First-principles data

With optB88-vdW//r2SCAN+rVV10, we obtain for the reaction O-H* + MoCl5 → O-MoCl4* + HCl on amorphous Ta₂O₅ surface bearing 4.7 OH groups per nm² (A = 1.27 nm² per cell) (remark: not checked against measurements; one patch of a glass that a learned potential made; other bonds change too; the slab has a lower form) a reaction energy from the separated reactants to the adsorbed products of -2.21 eV, a reaction energy between isolated reactants and isolated products of -1.93 eV and a gaseous product desorption energy of 0.28 eV.

Calculations on the reaction SnCl2(g) → SnCl2* (addition to dangling bonds; the Sn atom bridges the two sites) at the two atoms of one dimer (bare Si and bare Si) on otherwise Cl-covered Si(001)-2×1 (2.36 nm² cell) with rev-vdW-DF2//r2SCAN+rVV10 (remark: not checked against measurements) yield a reaction energy ΔE (separated reactants → product) of -1.01 eV.

With optB88-vdW//r2SCAN+rVV10, we obtain for the reaction [C4H9S]* + AlCl3 → Cl* + [C4H9S]AlCl2* at a full inhibitor layer of butanethiol (bound by BuSH → C4H9S* + ½ H2; 5.7 per nm²), less one molecule per cell, on clean Ru(0001) surface (A = 1.57 nm² per cell) (remark: not checked against measurements; the separated products may be too high) a reaction energy between isolated reactants and isolated products of 0.88 eV.

With optB88-vdW//rev-vdW-DF2, we obtain for the reaction CH3N* → CH3* + N* on Al/Rh-terminated RhAl(110) (remark: not checked against measurements) a ΔE_rxn (species adsorbed separately) of 0.79 eV.

Calculations on the formation of C₂H₆* and Zn* from Zn(C₂H₅)* and H* on Cu(111) with rev-vdW-DF2 (remark: this method puts whole depositions too far uphill) yield a ΔE_rxn (species adsorbed separately) of -0.33 eV.

With optB88-vdW//r2SCAN+rVV10, we obtain for the reaction GaMe3 → GaMe2* + Me* (GaMe3 = trimethylgallium) on clean Mo(110) surface (A = 1.12 nm² per cell) (remark: not checked against measurements) a reaction energy from the separated reactants to the adsorbed products of -2.48 eV.

With RPBE//rev-vdW-DF2, we obtain for the reaction cyclo[CH(SiCl)CHCHCHCH]* → cyclo[CH(Si)CHCHCHCH]* + Cl* on Si-terminated MnP-type RhSi(011) (axes b < a < c) (remark: not checked against measurements) a ΔE_rxn (species adsorbed separately) of -0.12 eV.

With optB88-vdW//rev-vdW-DF2, we obtain for the reaction SiCl3F* → SiCl3* + F* on Si-terminated TaSi2(10-12) (remark: not checked against measurements) a ΔE_rxn (species adsorbed separately) of -0.41 eV.

With optB88-vdW//rev-vdW-DF2, we obtain for splitting of chemisorbed CHCCHCO into adsorbed CCCHCO and a hydrogen adatom on Si-terminated CoSi₂(111) (remark: not checked against measurements) a ΔE_rxn (species adsorbed separately) of 0.78 eV.

Calculations on the reaction MoCl5 → MoCl4* + Cl* at a full inhibitor layer of hexafluoroacetylacetone (enol) (bound by Hhfac + OH* → C5HO2F6* + H2O; 2.7 per nm²) on amorphous Al₂O₃ surface bearing 7.2 OH groups per nm² (A = 1.11 nm² per cell) with HSE06-D3(BJ)//r2SCAN+rVV10 (remark: not checked against measurements; a product has no bond to the surface, and might desorb; a surface atom is drawn up, over an unknown barrier; one patch of a glass that a learned potential made; other bonds change too; the slab has a lower form) yield a reaction energy from the separated reactants to the adsorbed products of -0.22 eV.

Calculations on the reaction O-H* + BuCCH → O-(BuCCH·H)* (BuCCH = 1-hexyne) on amorphous SiO2 with 4.1 OH per nm² (1.45 nm² cell) with HSE06-D3(BJ)//r2SCAN+rVV10 (remark: not checked against measurements; one patch of a glass that a learned potential made; the slab has a lower form) yield an energy change from isolated reactants to adsorbed products, surface annealed of -1.80 eV.

With RPBE//rev-vdW-DF2, we obtain for the reaction MoO2I2* → MoO2I* + I* on Si-terminated tetragonal MoSi2(112) (remark: this method puts whole depositions too far uphill; the surface itself rearranges) a ΔE_rxn (species adsorbed separately) of -1.47 eV.

Calculations on the reaction AlI2* → AlI* + I* on Al/Ni-terminated NiAl(110) with rev-vdW-DF2 (remark: this method puts whole depositions too far uphill) yield a ΔE_rxn (species adsorbed separately) of -0.11 eV.

Calculations on CH₃N(C)CH₃(ads) → CH₃N(C)CH₂(ads) + H(ads) on the Co(0001) surface with r2SCAN+rVV10//rev-vdW-DF2 (remark: not checked against measurements) yield a ΔE_rxn (species adsorbed separately) of 0.54 eV.

With optB88-vdW//rev-vdW-DF2, we obtain for CH₂CO(ads) → CH₂C(ads) + O(ads) on the Rh(211) surface (remark: not checked against measurements) a ΔE_rxn (species adsorbed separately) of -0.22 eV.

Calculations on the reaction Ru(tmm)(CO)3 → Ru(tmm)(CO)2* + CO* (Ru(tmm)(CO)3 = tricarbonyl(trimethylenemethane)ruthenium) at a full inhibitor layer of 3-hexyne (bound by hexyne → C6H9* + H*; 2.6 per nm²) on bare TiSi₂ (C54) (001) (A = 1.57 nm² per cell) with optB88-vdW//r2SCAN+rVV10 (remark: not checked against measurements; the slab has a lower form) yield a reaction energy from the separated reactants to the adsorbed products of 0.05 eV.

With RPBE//rev-vdW-DF2, we obtain for the reaction Ir(Cp)* + H* → Ir* + CpH* on Ir(211) (remark: this method puts whole depositions too far uphill) a ΔE_rxn (species adsorbed separately) of 0.20 eV.

With optB88-vdW//r2SCAN+rVV10, we obtain for the reaction C4H9S* → C4H9* + S* at a full inhibitor layer of butanethiol (bound by BuSH → C4H9S* + ½ H2; 5.6 per nm²) on clean (100)-oriented TiN surface (A = 1.78 nm² per cell) (remark: r2SCAN+rVV10 missed its lab check on layers' densities and losses; the products may lie far above their lowest places) a reaction energy to the adsorbed products of 2.22 eV.

With PBE0-D3(BJ) on r2SCAN+rVV10 geometries, we obtain for the reaction Si-O + HF → Si-F + H-O of one molecule with one Si-O bond in a-SiOₓ (x = 1.75, Si₄₀O₇₀ model) (at a typical bond of length 1.63 Å, where the Si under attack has 3 O and 1 Si neighbors and the departing O has 2 Si, at 147° to the bond) (remark: the same calculation in r2SCAN+rVV10 missed its lab check on reaction energies; the glass is a bond-switching model; the attacked bond doesn't fully break) a reaction energy relative to the gas-phase molecule and the pristine glass (negative = exothermic) of 0.72 eV.

With r2SCAN+rVV10, we obtain for the reaction WCl5 → WCl4* + Cl* on clean W(110) surface (A = 1.13 nm² per cell) (remark: not checked against measurements) a reaction energy from the separated reactants to the adsorbed products of -6.26 eV.

With RPBE//rev-vdW-DF2, we obtain for the reaction cyclo[C(CH2)CHCHCHCH]* → cyclo[C(CH2)CCHCHCH]* + H* on Sc/Si-terminated ScSi(010) (axes c < a < b) (remark: not checked against measurements) a ΔE_rxn (species adsorbed separately) of 0.64 eV.

Calculations on the reaction Ta(NH2)(Cp)* → Ta(Cp)* + NH2* on N-terminated ε-TaN(10-11) with RPBE//rev-vdW-DF2 (remark: this method puts whole depositions too far uphill) yield a ΔE_rxn (species adsorbed separately) of -0.57 eV.

With r2SCAN+rVV10, we obtain for the reaction MoO2Cl2 → MoO2Cl* + Cl* at a full inhibitor layer of bis(dimethylamino)dimethylsilane (bound by SiMe2(NMe2)2 → SiC6H17N2* + ½ H2; 1.2 per nm²) on clean Pt(111) surface (A = 1.67 nm² per cell) (remark: not checked against measurements) a reaction energy from the separated reactants to the adsorbed products of -2.46 eV.

With r2SCAN+rVV10//rev-vdW-DF2, we obtain for the reaction SiH3F* → SiH2F* + H* on Si-terminated NiSi2(111) (remark: not checked against measurements) a ΔE_rxn (species adsorbed separately) of -0.90 eV.